First-principles data

A Ge atom (bonded to 3 Si at 2.38 to 2.39 Å and 1 Ge at 2.42 Å; 3.7 Å from the defect's centre; 4.8 Å into the Si0.75Ge0.25 from the interface) at a Si vacancy (charge -1; spin moment 1 μB; 4.8 Å into the Si0.75Ge0.25 from the interface) in a stack of SiO2 on Si0.75Ge0.25(001) biaxially strained to the Si lattice constant was studied in r2SCAN ΔSCF on HSE06 geometries (remark: atoms' shifts narrowly missed their lab check; one small model of the interface; the alloy is an ordered stand-in; the mean of any spin-split line), where its EB(Ge 2p) − ⟨EB⟩(Ge 2p inside defect-free Si0.75Ge0.25) equals -0.49 eV.
Within ωB97M-V//ωB97X-D3(BJ), the gas-phase dissociation MoO2Cl(OEt)⁺ → MoO2Cl⁺ + OEt (remark: not checked against measurements; a structure keeps a stray imaginary mode; the ion is at best metastable) is found to have a dissociation energy D_0 of 3.06 eV.
Within rev-vdW-DF2, the band of the antisymmetric Hf-O stretch of O bonded to three Hf (mixed with the skeletal bend at Hf bonded to seven O; one mode per cell) at the reacting site after the step O-H* + HfI4 → O-HfI3* + HI on hydroxylated monoclinic HfO2(-111), with 2.3 terminal OH and 2.3 bridging OH per nm² (1.3 nm² cell) (remark: such values missed their lab check in r2SCAN+rVV10; the product may have lower forms) is found to have a harmonic vibrational wavenumber ν̃ of 655 cm⁻¹.
The reaction Al-O + H2O → Al-OH + H-O of one molecule with one Al-O bond in HfAl2O5 in the amorphous state (for a representative 1.75 Å bond between the Al under attack (bound to 4 O) and the leaving-group O (bound to 1 Al and 2 Hf, at 96° and 126° to the bond)) was studied in r2SCAN+rVV10 (remark: a learned potential made the glass; other bonds change too; the attacked bond doesn't fully break; includes a lasting rearrangement of the glass), where its transition-state ΔZPE with respect to the free molecule and the bare glass equals -0.01 eV and its ZPE correction to ΔE_rxn (relative to the separated gas molecule and glass) equals 0.10 eV.
A neutral In atom on Ga's site in GaAs(110) clean surface (1.35 nm² supercell) was studied in RPBE//r2SCAN+rVV10 (remark: r2SCAN+rVV10 missed its lab check), where its total-energy difference E_surface layer − E_6th layer equals -0.24 eV, its ΔE_seg from layer 6 to layer 2, negative when the atom prefers layer 2 equals -0.15 eV, its segregation energy from the 6th to the 3rd atomic layer, negative if favorable equals -0.01 eV and its segregation energy from the sixth to the fourth atomic layer, negative if favourable equals -0.01 eV.
Within LAK on r2SCAN geometries, a Ga atom (bonded to 4 O at 1.82 to 1.97 Å) in amorphous mixed oxide of indium, gallium and zinc in the atomic proportions 2:1:1 (pristine structure from quench run 7) (remark: such values missed their lab check; a learned potential made the glass; the sign means little, as η is near 1) is found to have a ⁷¹Ga C_Q of -21.1 MHz.
the gas-phase ligand exchange MoO2Cl2 + Si2H6 → MoH(O)2Cl + SiH3SiH2Cl was studied in PW6B95-D3(BJ)//ωB97X-D3(BJ) (remark: not checked against measurements), where its H(products) − H(reactants) at 298 K equals 44.8 kJ/mol.
Within r2SCAN on HSE06 geometries, the complex formed by an Al-site vacancy and N at the O position in alpha-alumina (q = -1, S = 1/2, approximately C1 symmetry) is found to have a net unpaired spin on all aluminum atoms combined of 0.01 electrons, a net unpaired spin on all nitrogen atoms combined of 0.82 electrons and a net unpaired spin on all oxygen atoms combined of 0.17 electrons.
A carbon divacancy in 4H-silicon carbide (first defect on the hexagonal (h) and second on the cubic (k) C site, net magnetic moment 1 μB when the charge is +3 and 0 μB when it is +2) was studied in DD-r2SCAN (remark: the pair isn't bound at some charges), where its (3+/2+) thermodynamic transition level above the valence band edge equals 0.64 eV and its (3+/2+) thermodynamic transition level below the conduction band edge equals 2.87 eV.
the ligand substitution reaction [Ru(H2O)6]³⁺ + C3H4N2 → [Ru(C3H4N2)(H2O)5]³⁺ + H2O in water (ligand, in any protonation state: imidazole) was studied in PBE0-D3(BJ)/SMD//B3LYP-D4 with no outer waters (remark: the same calculation in ωB97M-V/SMD missed its lab check; the method's mean absolute error on like measurements is 8.8 log units), where its log10 of the association constant at 25 °C equals 12.9.
The initial uptake of tricarbonyl(trimethylenemethane)ruthenium after the inhibitor acetylacetone (enol) (100 Pa; a layer with a one-molecule gap in each cell wherever it stays) on native copper oxide, modeled as Cu2O(100) with 5.6 bridging OH groups per nm², versus amorphous SiO2 with 4.1 OH groups per nm² (precursor partial pressure 10 Pa) was studied in transition-state theory on HSE06-D3(BJ)//r2SCAN+rVV10 (no better than guessing on published processes) (remark: r2SCAN+rVV10 missed its lab check on sticking probabilities; first steps on ideal surfaces, not a film's selectivity; one patch of a glass that a learned potential made; the limits are for a further step that takes 1 s or no time; the reference surface relaxed to a lower form; the slab has a lower form; this approach missed its lab check on selectivity; uptake on oxidised Cu is rough), where its lower limit of the base-10 logarithm of the rate of uptake on oxidised Cu relative to that on SiO2 at 150 °C equals -14.3, its lower limit of the base-10 logarithm of the rate of uptake on oxidised Cu relative to that on SiO2 at 250 °C equals -13.4, its lower limit of the base-10 logarithm of the rate of uptake on oxidised Cu relative to that on SiO2 at 350 °C equals -11.2, its log10(rox-Cu/r_SiO2) upper bound (150 °C) equals -7.3, its log10(rox-Cu/r_SiO2) upper bound (250 °C) equals -3.7 and its log10(rox-Cu/r_SiO2) upper bound (350 °C) equals -0.9.
InP (110) surface, bare before adsorption, with 16.3 × 10¹⁴ F atoms/cm² adsorbed (1.47 nm² supercell) was studied in r2SCAN+rVV10 (remark: a rebuilt layer, which a real surface needn't reach; from a provisional projection), where its ICOHP before modification, averaged over the intact back bonds between In and lifted surface P bound to 3 added F equals -5.07 eV and its avg. intact P-In back-bond ICOHP (after modification, lifted surface P bonded to 3 added F) equals -3.06 eV.
Within DFT (r2SCAN), an In atom (neighbours O at 2.08, 2.14, 2.19, 2.21 and 2.35 Å; nearest metal Ga at 2.98 Å; 2.35 Å from the defect) at an O vacancy (charge +1; the missing O was bonded to 1 In, 2 Ga and 1 Zn; nearest metals Ga at 1.9 Å, Zn at 2.0 Å, In at 2.3 Å, Ga at 2.5 Å and Ga at 3.1 Å) in amorphous In-Ga-Zn oxide (In:Ga:Zn = 1:2:1) (remark: not checked against measurements; a learned potential made the glass; this method's Ga and In couplings were 30 to 70% too small in two measured radicals; the isotropic part lacks core polarization; this form is never the stable one in HSE06) is found to have an A_iso(¹¹⁵In) of 473 MHz, a ¹¹⁵In hyperfine interaction along the principal axis of weakest coupling of 457 MHz, an A_mid(¹¹⁵In) (hyperfine principal value of intermediate magnitude) of 458 MHz and a principal value of A(¹¹⁵In) with the largest magnitude of 505 MHz.
H3O⁺-assisted hydrolysis of Ge(OH)2F–OGe(OH)3 (a cluster mimicking GeO2) at the Ge–O bond in water (microsolvated by 3 extra waters, 1 mol/L etchant, associative route) was studied in ωB97M-V/C-PCM//B3LYP-D4 (remark: this method missed its lab check; probably too high, as the hydronium must stay beside the bond), where its ΔG(TS4) vs. separated reactants (Ge–O cleavage, 25 °C) equals 61.0 kJ/mol and its ΔGPC relative to isolated reactants (T = 25 °C) equals 56.9 kJ/mol.
B at the Σ17 (530)[001] symmetric tilt grain boundary in bcc Mo (one solute atom per 0.87 nm²) was studied in RPBE (remark: only its sign in r2SCAN was checked against measurements), where its effect of solute on work of separation, per solute atom, Rice-Wang (positive = cohesion-enhancing, negative = embrittling), ground-state solute site on either fracture surface equals 0.21 eV.
Within transition-state theory on ωB97M-V//r2SCAN+rVV10, the reaction N-[C2H6ClSi]* + HfCl4 → N-HfCl3* + [C2H6ClSi]Cl at a full inhibitor layer of dichlorodimethylsilane (bound by SiMe2Cl2 + H* → SiC2H6Cl* + HCl; 2.6 per nm²), less one molecule per cell, on amorphous Si3N4 with 4.3 NH2 and 4.3 NH per nm² (1.16 nm² cell, gas at 10 Pa) (remark: not checked against measurements; an unconfirmed saddle; its edge-sharing tetrahedra may be unusually reactive; one patch of a glass that a learned potential made; the slab has a lower form; with estimated vibrations) is found to have a common logarithm of the net per-site reaction rate in s⁻¹ at 150 °C, competition from other reactions ignored of -27.5, a common logarithm of the net per-site reaction rate in s⁻¹ at 250 °C, competition from other reactions ignored of -19.8 and a common logarithm of the net per-site reaction rate in s⁻¹ at 350 °C, competition from other reactions ignored of -14.7.